Computed values

When the band of the C-H stretch of CH bonded to two C and O (3 modes per cell) at the reacting site after the step O-H* + Hf(OiPr)4 → O-Hf(OiPr)3* + iPrOH on Q³ α-cristobalite SiO<sub>2</sub>(101) surface (4.9 SiOH nm⁻²) (1.6 nm² cell) is calculated with GGA-PBEsol (remark: another conformer than in r2SCAN+rVV10; the product may have lower forms), the d<sub>avg</sub> of the bonds involved in the stretching mode is 1.111 Å.